Rh3Ir4 (space group I4/mmm, tetragonal) by r2SCAN meta-GGA => electron occupation of the 4d subshell per rhodium atom 8.2, barycentre of the filled part of the Rh 4d band referenced to the Fermi energy -3.18 eV, electron occupation of the 5d subshell per iridium atom 7.8, barycentre of the filled part of the Ir 5d band referenced to the Fermi energy -3.95 eV
Pd4Cu2Zn (space group P1) by r2SCAN meta-GGA => electron occupation of the 4d subshell per palladium atom 9.5, barycentre of the filled part of the Pd 4d band referenced to the Fermi energy -2.53 eV, electron occupation of the 3d subshell per copper atom 9.8, barycentre of the filled part of the Cu 3d band referenced to the Fermi energy -2.45 eV, electron occupation of the 3d subshell per zinc atom 10, barycentre of the filled part of the Zn 3d band referenced to the Fermi energy -7.09 eV
Sr2PuRuO6 (space group P21/c, monoclinic) by r2SCAN+U => electron occupation of the 2p subshell per oxygen atom 4.9, O 2p-band center vs. VBM (occupied states) -3.92 eV
CaAg4Al8 (space group I4/mmm, tetragonal) by r2SCAN meta-GGA => electron occupation of the 4d subshell per silver atom 9.7, barycentre of the filled part of the Ag 4d band referenced to the Fermi energy -6.41 eV, electron occupation of the 3p subshell per aluminum atom 2.4, barycentre of the filled part of the Al 3p band referenced to the Fermi energy -4.03 eV
Li3Mg(CO3)(PO4) (space group P21, monoclinic) by r2SCAN meta-GGA => electron occupation of the 2p subshell per carbon atom 1.4, C 2p-band center vs. VBM (occupied states) -5.82 eV, electron occupation of the 3p subshell per phosphorus atom 1.1, P 3p-band center vs. VBM (occupied states) -4.63 eV, electron occupation of the 2p subshell per oxygen atom 5.1, O 2p-band center vs. VBM (occupied states) -2.58 eV
Y4TeSeS2 (space group P2/m, monoclinic) by r2SCAN meta-GGA => electron occupation of the 4d subshell per yttrium atom 2.2, electron occupation of the 5s subshell per tellurium atom 1.6, barycentre of the filled part of the Te 5s band referenced to the Fermi energy -12.77 eV, electron occupation of the 5p subshell per tellurium atom 4.6, barycentre of the filled part of the Te 5p band referenced to the Fermi energy -4.30 eV, electron occupation of the 4p subshell per selenium atom 4.7
Eu3Ga5 (space group Cmcm) by r2SCAN meta-GGA => electron occupation of the 4p subshell per gallium atom 2.0, barycentre of the filled part of the Ga 4p band referenced to the Fermi energy -2.48 eV
Hf3AuIn2 (space group P4/mmm, tetragonal) by r2SCAN meta-GGA => electron occupation of the 5p subshell per indium atom 2.3, barycentre of the filled part of the In 5p band referenced to the Fermi energy -3.18 eV
Ag5Au2Bi (space group Immm, orthorhombic) by r2SCAN meta-GGA => electron occupation of the 4d subshell per silver atom 9.9, barycentre of the filled part of the Ag 4d band referenced to the Fermi energy -4.61 eV, electron occupation of the 5d subshell per gold atom 9.8, barycentre of the filled part of the Au 5d band referenced to the Fermi energy -4.36 eV, electron occupation of the 6s subshell per bismuth atom 1.9, barycentre of the filled part of the Bi 6s band referenced to the Fermi energy -10.95 eV
Ca5CuAg4 (space group P4/mmm, tetragonal) by r2SCAN meta-GGA => electron occupation of the 3d subshell per copper atom 9.9, barycentre of the filled part of the Cu 3d band referenced to the Fermi energy -2.79 eV, electron occupation of the 4d subshell per silver atom 9.9, barycentre of the filled part of the Ag 4d band referenced to the Fermi energy -5.07 eV
MgIr2Zn3Ge2 (space group P3m1, trigonal) by r2SCAN meta-GGA => electron occupation of the 5d subshell per iridium atom 8.4, barycentre of the filled part of the Ir 5d band referenced to the Fermi energy -3.20 eV, electron occupation of the 3d subshell per zinc atom 10, barycentre of the filled part of the Zn 3d band referenced to the Fermi energy -7.44 eV, electron occupation of the 4s subshell per germanium atom 1.6, barycentre of the filled part of the Ge 4s band referenced to the Fermi energy -9.55 eV
Sc3Pd (space group Pnma, orthorhombic) by r2SCAN meta-GGA => electron occupation of the 3d subshell per scandium atom 1.8, barycentre of the filled part of the Sc 3d band referenced to the Fermi energy -1.31 eV, electron occupation of the 4d subshell per palladium atom 9.2, barycentre of the filled part of the Pd 4d band referenced to the Fermi energy -3.84 eV
Sc2SbTe (space group R3m, rhombohedral) by r2SCAN+rVV10 => electron occupation of the 3d subshell per scandium atom 1.9, barycentre of the filled part of the Sc 3d band referenced to the Fermi energy -2.43 eV, electron occupation of the 5s subshell per antimony atom 1.6, barycentre of the filled part of the Sb 5s band referenced to the Fermi energy -9.86 eV, electron occupation of the 5p subshell per antimony atom 4.0, barycentre of the filled part of the Sb 5p band referenced to the Fermi energy -2.98 eV
La5Mg (space group R32) by r2SCAN meta-GGA => electron occupation of the 5d subshell per lanthanum atom 2.4, barycentre of the filled part of the La 5d band referenced to the Fermi energy -0.93 eV, electron occupation of the 4f subshell per lanthanum atom 0.1, barycentre of the filled part of the La 4f band referenced to the Fermi energy -0.61 eV
NaTl2InBr4 (space group P2/m, monoclinic) by r2SCAN+rVV10 => electron occupation of the 4p subshell per bromine atom 5.4, Br 4p-band center vs. VBM (occupied states) -3.12 eV
PdIrF6 (space group P-31c, trigonal) by r2SCAN meta-GGA => electron occupation of the 4d subshell per palladium atom 8.3, Pd 4d-band center vs. VBM (occupied states) -2.16 eV, electron occupation of the 5d subshell per iridium atom 6.4, Ir 5d-band center vs. VBM (occupied states) -3.36 eV, electron occupation of the 2p subshell per fluorine atom 5.5, F 2p-band center vs. VBM (occupied states) -4.87 eV